DFT results

AlN (space group P63mc), ordered alloy with Sn on 1 of 8 Al sites, wurtzite structure, neutral Al7SnN8 cell of symmetry P3m1, in tension along [0001], other stresses relaxed by HSE06 on r²SCAN geometries (remark: not checked against measurements; earlier instabilities weren't tested) => ideal tensile strength (estimated at r2SCAN's peak strain) 29.9 GPa